compound	symmetry	system	theory	result	experiment
CuAu-ordered Ga2SbAs	P-4m2	gap: HSE06, wavelength: 589, thickness: 500	r2SCAN with independent particles and HSE06's gap	difference in optical absorption threshold between polarizations 0.07 eV; optical absorption coefficient α at 589 nm 9.58 per μm; theoretical maximum solar cell efficiency for a film 500 nm thick 22.0 %; independent-particle electronic dielectric constant 12.51	-
YCu3O2(SeO3)2Cl	Pmmn	-	r2SCAN+U with independent particles and r2SCAN+U's gap	difference in optical absorption threshold between polarizations 0.01 eV; independent-particle electronic dielectric constant 4.30; optical absorption coefficient α at 589 nm 0.14 per μm; theoretical maximum solar cell efficiency for a film 50 nm thick 5.5 %	-
orthorhombic Cd2CaSrO4	Cmmm	-	r2SCAN with independent particles and HSE06's gap	difference in optical absorption threshold between polarizations 0.14 eV; independent-particle electronic dielectric constant 4.45; theoretical maximum solar cell efficiency for a film 500 nm thick 12.3 %; optical absorption coefficient α at 589 nm 0.23 per μm	-
cubic BaZrO3	Pm-3m	gap: HSE06, wavelength: 589, thickness: 500	r2SCAN with independent particles and HSE06's gap	difference in optical absorption threshold between polarizations 0.00 eV; optical absorption coefficient α at 589 nm 0.00 per μm; theoretical maximum solar cell efficiency for a film 500 nm thick 0.0 %; independent-particle electronic dielectric constant 4.14; Abbe number 36.5	electronic permittivity = 4
normal spinel magnesium aluminum oxide	-	gap: HSE06, wavelength: 589, thickness: 500	r2SCAN with independent particles and HSE06's gap	difference in optical absorption threshold between polarizations 0.00 eV; optical absorption coefficient α at 589 nm 0.00 per μm; theoretical maximum solar cell efficiency for a film 500 nm thick 0.0 %; independent-particle electronic dielectric constant 2.77; Abbe number 82.2	electronic permittivity = 2.95 (square of refractive index, labelled sodium D line)
Ga2Se5	I4/m	gap: HSE06, wavelength: 800, thickness: 500	r2SCAN+rVV10 with independent particles and HSE06's gap	difference in optical absorption threshold between polarizations 0.19 eV; optical absorption coefficient α at 800 nm 0.00 per μm; theoretical maximum solar cell efficiency for a film 500 nm thick 14.5 %; independent-particle electronic dielectric constant 10.02	-
K4CdP2	R-3m	-	r2SCAN with independent particles and HSE06's gap	difference in optical absorption threshold between polarizations 0.25 eV; independent-particle electronic dielectric constant 5.04	-
triclinic V3Cu5KO13	P-1	-	r2SCAN+U with independent particles and r2SCAN+U's gap	difference in optical absorption threshold between polarizations 0.14 eV; independent-particle electronic dielectric constant 5.25; optical absorption coefficient α at 589 nm 3.47 per μm; theoretical maximum solar cell efficiency for a film 30 nm thick 6.7 %	-
Sc2S3	Fddd	gap: G0W0, wavelength: 589, thickness: 500	r2SCAN with independent particles and G0W0's gap	difference in optical absorption threshold between polarizations 0.34 eV; optical absorption coefficient α at 589 nm 0.00 per μm; theoretical maximum solar cell efficiency for a film 500 nm thick 2.3 %; independent-particle electronic dielectric constant 6.35	-
orthorhombic dibarium silicate	Pnma	gap: HSE06, wavelength: 589, thickness: 500	r2SCAN with independent particles and HSE06's gap	difference in optical absorption threshold between polarizations 0.25 eV; optical absorption coefficient α at 589 nm 0.00 per μm; theoretical maximum solar cell efficiency for a film 500 nm thick 0.0 %; independent-particle electronic dielectric constant 3.23; Abbe number 54.3	-
InAl2N3	Cmc21	gap: HSE06, wavelength: 589, thickness: 500	r2SCAN with independent particles and HSE06's gap	difference in optical absorption threshold between polarizations 0.07 eV; optical absorption coefficient α at 589 nm 0.00 per μm; theoretical maximum solar cell efficiency for a film 500 nm thick 1.1 %; independent-particle electronic dielectric constant 4.72; Abbe number 23.3	-
monoclinic TiBa2OF6	Cc	gap: own, wavelength: 589, thickness: 500	r2SCAN with independent particles and HSE06's gap	difference in optical absorption threshold between polarizations 0.13 eV; optical absorption coefficient α at 589 nm 0.00 per μm; theoretical maximum solar cell efficiency for a film 500 nm thick 0.0 %; independent-particle electronic dielectric constant 2.67; Abbe number 51.0	-